With GGA-PBE, we obtain for BN2Sc (P3m1) (under an applied pressure of 5 GPa) (remark: doubtful) a mean electron mass of 0.98 electron masses. Calculations on ordered In0.75Ga0.25P (P-43m) (-2% isotropic strain within the (001) plane) with GGA-PBEsol yield a mean electron mass of 0.07 electron masses. With rev-vdW-DF2, we obtain for ordered MoSe1.5Te0.5 (Imm2) (biaxially strained by +3% in the (010) plane, cell otherwise fixed) a mean electron mass of 0.68 electron masses. Calculations on GeN4Si2 (Pm) with GFN1-xTB (tight binding) yield a mean electron mass of 0.89 electron masses. Calculations on AsGaInP (Cm) (biaxially strained by -3% in the (010) plane, cell otherwise fixed) with WC yield a mean electron mass of 0.06 electron masses. With GGA-PBEsol, we obtain for a 2D sheet of S6SnTiZr a mean electron mass of 0.61 electron masses. With GGA-PBE, we obtain for HfO8Sn3 (Cmmm) a mean electron mass of 0.26 electron masses. Calculations on ordered MoS0.5Se1.5 (Imm2) (-1% isotropic strain within the (010) plane) with r²SCAN+D3(BJ) yield a mean electron mass of 0.58 electron masses. Calculations on YNbO4 (P-4m2) with GGA-PBEsol (remark: doubtful) yield a mean electron mass of 0.62 electron masses. With GGA-PBEsol, we obtain for Al4Sb3P (P-43m) a mean electron mass of 0.20 electron masses. With PBEsol+U, we obtain for SrMgTi2O6 (I4mm) (remark: doubtful) a mean electron mass of 1.03 electron masses. Calculations on cubic perovskite BZO (+3% isotropic strain within the (001) plane) with AM05 yield a mean electron mass of 0.49 electron masses. With LDA, we obtain for Li2NbO6V (R3) (at the lattice parameters of Li2TaNbO6) (remark: doubtful) a mean electron mass of 2.04 electron masses. With GGA-PBE, we obtain for LaO6Pb2Ta (C2/m) (+1.2% isotropic strain within the (001) plane) a mean electron mass of 0.36 electron masses. With vdW-DF-C09, we obtain for Hf2ZrSnO8 (P1) (+1.6% uniaxial strain along [001]) (remark: doubtful) a mean electron mass of 1.45 electron masses. With GGA-PBEsol, we obtain for PbF2 (Fm-3m) (-2.4% biaxial strain in the (001) plane) a mean electron mass of 0.71 electron masses.